Computed values

Cu2RhF6 (Pnnm) by DFT-r2SCAN -> square root of the a-axis mean-square displacement of Cu at 298 K 0.124 Å, Cu rms displacement from equilibrium along b, ⟨u_b²⟩^(1/2), at 298 K 0.105 Å, Cu c-axis RMS displacement at 298 K 0.091 Å, square root of the a-axis mean-square displacement of Rh at 298 K 0.103 Å, Rh rms displacement from equilibrium along b, ⟨u_b²⟩^(1/2), at 298 K 0.084 Å, Rh c-axis RMS displacement at 298 K 0.081 Å
In2SiTe (I-42d) by r2SCAN+rVV10 -> In c-axis RMS displacement at 298 K 0.125 Å, r.m.s. amplitude of thermal vibration of In transverse to the c-axis at T = 298 K 0.127 Å, Si c-axis RMS displacement at 298 K 0.112 Å, r.m.s. amplitude of thermal vibration of Si transverse to the c-axis at T = 298 K 0.118 Å, Te c-axis RMS displacement at 298 K 0.115 Å, r.m.s. amplitude of thermal vibration of Te transverse to the c-axis at T = 298 K 0.113 Å
Na4B2O5 (C2/c) by DFT-r2SCAN -> square root of the a-axis mean-square displacement of O at 298 K 0.094 Å, O rms displacement from equilibrium along b, ⟨u_b²⟩^(1/2), at 298 K 0.101 Å, O c-axis RMS displacement at 298 K 0.122 Å
M'-dysprosium orthotantalate by DFT-r2SCAN -> square root of the a-axis mean-square displacement of O at 298 K 0.074 Å, O rms displacement from equilibrium along b, ⟨u_b²⟩^(1/2), at 298 K 0.076 Å, O c-axis RMS displacement at 298 K 0.076 Å
CuMg4O5 (C2/m) by DFT-r2SCAN -> square root of the a-axis mean-square displacement of O at 298 K 0.066 Å, O rms displacement from equilibrium along b, ⟨u_b²⟩^(1/2), at 298 K 0.065 Å, O c-axis RMS displacement at 298 K 0.068 Å
V2O3F (Amm2) by r2SCAN+U -> square root of the a-axis mean-square displacement of V at 298 K 0.054 Å, V rms displacement from equilibrium along b, ⟨u_b²⟩^(1/2), at 298 K 0.058 Å, V c-axis RMS displacement at 298 K 0.070 Å, square root of the a-axis mean-square displacement of O at 298 K 0.067 Å, O rms displacement from equilibrium along b, ⟨u_b²⟩^(1/2), at 298 K 0.069 Å, O c-axis RMS displacement at 298 K 0.085 Å
Ba3InSe4Br (I4/mcm) by r2SCAN+rVV10 -> Ba c-axis RMS displacement at 298 K 0.133 Å, r.m.s. amplitude of thermal vibration of Ba transverse to the c-axis at T = 298 K 0.118 Å, In c-axis RMS displacement at 298 K 0.088 Å, r.m.s. amplitude of thermal vibration of In transverse to the c-axis at T = 298 K 0.110 Å, Se c-axis RMS displacement at 298 K 0.109 Å, r.m.s. amplitude of thermal vibration of Se transverse to the c-axis at T = 298 K 0.134 Å
CsAgBr2 (Cmcm) by r2SCAN+rVV10 -> square root of the a-axis mean-square displacement of Cs at 298 K 0.160 Å, Cs rms displacement from equilibrium along b, ⟨u_b²⟩^(1/2), at 298 K 0.179 Å, Cs c-axis RMS displacement at 298 K 0.182 Å, square root of the a-axis mean-square displacement of Ag at 298 K 0.202 Å, Ag rms displacement from equilibrium along b, ⟨u_b²⟩^(1/2), at 298 K 0.165 Å, Ag c-axis RMS displacement at 298 K 0.201 Å
CuTi2O5 (C2/c) by DFT-r2SCAN -> square root of the a-axis mean-square displacement of Cu at 298 K 0.086 Å, Cu rms displacement from equilibrium along b, ⟨u_b²⟩^(1/2), at 298 K 0.065 Å, Cu c-axis RMS displacement at 298 K 0.067 Å, square root of the a-axis mean-square displacement of Ti at 298 K 0.067 Å, Ti rms displacement from equilibrium along b, ⟨u_b²⟩^(1/2), at 298 K 0.073 Å, Ti c-axis RMS displacement at 298 K 0.067 Å
nickel(II) metaphosphate (NiP2O6) (C2/c) by r2SCAN+U -> square root of the a-axis mean-square displacement of Ni at 298 K 0.067 Å, Ni rms displacement from equilibrium along b, ⟨u_b²⟩^(1/2), at 298 K 0.072 Å, Ni c-axis RMS displacement at 298 K 0.071 Å, square root of the a-axis mean-square displacement of P at 298 K 0.064 Å, P rms displacement from equilibrium along b, ⟨u_b²⟩^(1/2), at 298 K 0.071 Å, P c-axis RMS displacement at 298 K 0.060 Å
Mg2NiO3 (C2/m) by r2SCAN+U -> square root of the a-axis mean-square displacement of Mg at 298 K 0.063 Å, Mg rms displacement from equilibrium along b, ⟨u_b²⟩^(1/2), at 298 K 0.063 Å, Mg c-axis RMS displacement at 298 K 0.064 Å, square root of the a-axis mean-square displacement of Ni at 298 K 0.059 Å, Ni rms displacement from equilibrium along b, ⟨u_b²⟩^(1/2), at 298 K 0.059 Å, Ni c-axis RMS displacement at 298 K 0.059 Å
K2Na(CO3)(HCO3)·2H2O (Pnma) by r2SCAN+rVV10 -> square root of the a-axis mean-square displacement of H at 298 K 0.176 Å, H rms displacement from equilibrium along b, ⟨u_b²⟩^(1/2), at 298 K 0.179 Å, H c-axis RMS displacement at 298 K 0.197 Å, square root of the a-axis mean-square displacement of C at 298 K 0.119 Å, C rms displacement from equilibrium along b, ⟨u_b²⟩^(1/2), at 298 K 0.132 Å, C c-axis RMS displacement at 298 K 0.117 Å
CoNiSi (Pnma) by DFT-r2SCAN -> square root of the a-axis mean-square displacement of Co at 298 K 0.061 Å, Co rms displacement from equilibrium along b, ⟨u_b²⟩^(1/2), at 298 K 0.067 Å, Co c-axis RMS displacement at 298 K 0.070 Å, square root of the a-axis mean-square displacement of Ni at 298 K 0.076 Å, Ni rms displacement from equilibrium along b, ⟨u_b²⟩^(1/2), at 298 K 0.064 Å, Ni c-axis RMS displacement at 298 K 0.063 Å
CsKNa2Li12Si4O16 (I4/m) by DFT-r2SCAN -> Cs c-axis RMS displacement at 298 K 0.090 Å, r.m.s. amplitude of thermal vibration of Cs transverse to the c-axis at T = 298 K 0.124 Å, K c-axis RMS displacement at 298 K 0.095 Å, r.m.s. amplitude of thermal vibration of K transverse to the c-axis at T = 298 K 0.110 Å, Na c-axis RMS displacement at 298 K 0.114 Å, r.m.s. amplitude of thermal vibration of Na transverse to the c-axis at T = 298 K 0.115 Å
La2MnN3 (Immm) by DFT-r2SCAN -> square root of the a-axis mean-square displacement of N at 298 K 0.098 Å, N rms displacement from equilibrium along b, ⟨u_b²⟩^(1/2), at 298 K 0.073 Å, N c-axis RMS displacement at 298 K 0.077 Å
calcium thioaluminate (CaAl2S4) (Cccm) by DFT-r2SCAN -> square root of the a-axis mean-square displacement of S at 298 K 0.090 Å, S rms displacement from equilibrium along b, ⟨u_b²⟩^(1/2), at 298 K 0.106 Å, S c-axis RMS displacement at 298 K 0.103 Å